Simulation summary

amorphous InGaZnO4 of low density (5.53 g/cm³), In atom (bonded to 6 O at 2.04 to 2.61 Å), defect-free, quenched sample 7
functional: r²SCAN with semicore states
remark: such values missed their lab check, which had only other elements; a learned potential made the glass
¹¹⁵In nuclear quadrupole coupling constant (C_Q): 189 MHz